WRuCu2 (#40)
functional: r²SCAN
formation energy: 0.23 eV per atom

RbAgF2 (#166)
functional: DFT-LDA
formation energy: -1.85 eV per atom

Rb2GeAs2 (#72)
functional: AM05
remark: doubtful: it includes the strain energy of another functional's geometry
formation energy: -0.46 eV per atom

CaCd3 (Pm-3m)
functional: HSE
formation energy: -0.22 eV per atom
measured: CaCd3 (phase not stated): formation enthalpy = -126 kJ/mol, or -0.3265 eV/atom